DFT results

Crystal  Symmetry  Method  Volume [A^3/atom]
BaAg2Al2  P4/nmm  PET-OMat-S (machine-learned potential)  24.1
Ca2Pd2Cu  Fdd2  DFT-r2SCAN  20.7
Ti5Mo  P-1  DFT-PBEsol  16.2
TiVAs  P4/nmm  MACE-MPA-0 (machine-learned potential)  14.5
Cs5AgO2Te  P4/mmm  DFT-PBEsol  37.8
Ba4Ca3MgGe4  Pm  DFT-HSE06  32.4
In2GaAlNP3  Cm  DFT-r2SCAN  20.4
RaN2  C2/c  DFT-r2SCAN  20.2
Pb3CdTeSe3  P4mm  PET-OMAD-S (machine-learned potential)  28.3
Y2NiP  Amm2  WC  19.6
Cs2Rb2TeSe  Imma  DFT-PBEsol  48.7
YPt2Cu  I4/mmm  DFT-r2SCAN  16.9